W-doped Σ7 (0001) twist grain boundary of hcp Ru, segregant areal density 0.75 nm^-2 by DFT-r2SCAN (remark: this method missed its lab check) -> minimum segregation energy over all sites, relative to the most stable bulk Ru site (negative if bound) -0.16 eV